Mg2Ni3In (P63/mmc), neutral Ni vacancy, 36-atom cell, from the pure elements | PET-OMat-S (machine-learned potential) | defect formation energy: 1.04 eV
Pt7Ag5 (Pmm2), neutral V(Pt) (site 2 of 5), in the platinum-rich limit, using a cell of 36 atoms | DFT-PBEsol | defect formation energy: 1.06 eV
ordered Sc0.125In0.125Al0.75N (P3m1), neutral V(N) (site 4 of 8), 48-atom cell, chemical potentials of the pure elements | SevenNet-0 (machine-learned potential) | defect formation energy: 5.36 eV
HfTi5N6 (P4/mmm), neutral V(N) (site 3 of 4), 48-atom cell, chemical potentials of the pure elements | SOGGA (remark: doubtful: it includes the strain energy of another functional's geometry) | defect formation energy: 2.90 eV
YbMn2Ge2 (I4/mmm), neutral V(Ge), 25-atom cell, chemical potentials of the pure elements | AM05 (remark: doubtful: it includes the strain energy of another functional's geometry) | defect formation energy: 3.02 eV
Ba5Mg4In4 (P-1), neutral H(i), 26-atom cell, chemical potentials of the pure elements | DFT-PBEsol | defect formation energy: -0.65 eV
PtGaSi (P4/nmm), neutral V(Si), 24-atom cell, chemical potentials of the pure elements | DFT-PBEsol | defect formation energy: 1.40 eV
ordered In0.25Ga0.5Al0.25P (Amm2), neutral Al(In) (site 1 of 2), 32-atom cell, chemical potentials of the pure elements | MACE-MPA-0 (machine-learned potential) | defect formation energy: -0.88 eV
HfWO5 (Pm), neutral W vacancy (site 2 of 2), 28-atom cell, from the pure elements | AM05 (remark: doubtful: it includes the strain energy of another functional's geometry) | defect formation energy: 15.40 eV
MnFeSi2 (P4/mmm), neutral Si(Fe), 32-atom cell, chemical potentials of the pure elements | DFT-r2SCAN (remark: doubtful: a missing or small moment may come from starting with too little spin, or none) | defect formation energy: 2.18 eV
Sr2AuZn3 (Fmmm), neutral V(Zn) (site 1 of 2), 36-atom cell, chemical potentials of the pure elements | MACE-MPA-0 (machine-learned potential) | defect formation energy: 0.64 eV
OsSi (Pm-3m), neutral V(Si), in the silicon-rich limit, using a cell of 32 atoms | PET-OMAD-S (machine-learned potential) | defect formation energy: 1.74 eV